Calculated properties

Crystal	Symmetry	Theory	WF [eV]
Ag6 Cd5 Sr3 (100)	Immm	r2SCAN	3.43